A random substitutional alloy of PbSe0.111S0.889 (space group Fm-3m) was studied in r²SCAN+rVV10, where its heat of mixing equals 2.4 meV per atom, its regular-solution coefficient of the mixing energy equals 0.049 eV per shared site, its calculated density equals 7.65 g/cm^3 and its (V − V_Vegard)/V_Vegard equals 0.0 %.
A random alloy of BaZr0.381Sn0.619O3 (space group Pm-3m) was studied in DFT (r2SCAN), where its heat of mixing equals -14.8 meV per atom, its regular-solution coefficient of the mixing energy equals -0.313 eV per shared site, its calculated density equals 6.78 g/cm^3 and its (V − V_Vegard)/V_Vegard equals 0.0 %.
Within r²SCAN+rVV10, a random substitutional alloy of Pb0.257Sr0.743Te (space group Fm-3m) is found to have a heat of mixing of 11.6 meV per atom, a regular-solution coefficient of the mixing energy of 0.121 eV per shared site, a calculated density of 5.61 g/cm^3 and a (V − V_Vegard)/V_Vegard of 0.4 %.
Within r²SCAN+rVV10, a random substitutional alloy of Mg0.756Zn0.244Te (space group F-43m) is found to have a heat of mixing of 11.7 meV per atom, a regular-solution coefficient of the mixing energy of 0.127 eV per shared site, a calculated density of 4.20 g/cm^3 and a (V − V_Vegard)/V_Vegard of -0.1 %.
A random substitutional alloy of Sc0.108Y0.892N (space group Fm-3m) was studied in DFT (r2SCAN), where its heat of mixing equals 23.9 meV per atom, its regular-solution coefficient of the mixing energy equals 0.497 eV per shared site, its calculated density equals 5.69 g/cm^3 and its (V − V_Vegard)/V_Vegard equals 0.3 %.
A random substitutional alloy of Zn0.5Fe0.5V2O4 (space group I41/a) was studied in r²SCAN+U, where its heat of mixing equals 2.5 meV per atom, its regular-solution coefficient of the mixing energy equals 0.071 eV per shared site, its calculated density equals 5.00 g/cm^3 and its (V − V_Vegard)/V_Vegard equals 0.1 %.
A random substitutional alloy of Zr5Ge1.5Pt1.5 (space group P63/mcm) was studied in DFT (r2SCAN), where its heat of mixing equals 43.6 meV per atom, its regular-solution coefficient of the mixing energy equals 0.465 eV per shared site, its net magnetic spin moment μ_spin equals 0.00 Bohr magnetons per atom, its calculated density equals 8.91 g/cm^3 and its (V − V_Vegard)/V_Vegard equals 0.4 %.
A random alloy of Si0.245Ge0.755 (space group Fd-3m) was studied in DFT (r2SCAN), where its heat of mixing equals 7.5 meV per atom, its regular-solution coefficient of the mixing energy equals 0.040 eV per shared site, its calculated density equals 4.64 g/cm^3 and its (V − V_Vegard)/V_Vegard equals -0.3 %.
Within DFT (r2SCAN), a random substitutional alloy of Mg1.476Mn0.524Si (space group Fm-3m) is found to have a heat of mixing of 41.8 meV per atom, a regular-solution coefficient of the mixing energy of 0.324 eV per shared site, a calculated density of 2.55 g/cm^3 and a (V − V_Vegard)/V_Vegard of 1.1 %.
Within DFT (r2SCAN), a random alloy of AgGaS0.5Se1.5 (space group I-42d) is found to have a heat of mixing of 3.8 meV per atom, a regular-solution coefficient of the mixing energy of 0.040 eV per shared site, a calculated density of 5.40 g/cm^3 and a (V − V_Vegard)/V_Vegard of -0.1 %.
Within DFT (r2SCAN), a random substitutional alloy of Ti0.5Zr0.5B2 (space group P6/mmm) is found to have a heat of mixing of 43.7 meV per atom, a regular-solution coefficient of the mixing energy of 0.525 eV per shared site, a calculated density of 5.34 g/cm^3 and a (V − V_Vegard)/V_Vegard of 0.9 %.
A random substitutional alloy of ZrZn0.5V1.5 (space group Fd-3m) was studied in DFT (r2SCAN), where its heat of mixing equals -4.2 meV per atom, its regular-solution coefficient of the mixing energy equals -0.033 eV per shared site, its net magnetic spin moment μ_spin equals 0.06 Bohr magnetons per atom, its calculated density equals 6.52 g/cm^3 and its (V − V_Vegard)/V_Vegard equals -0.7 %.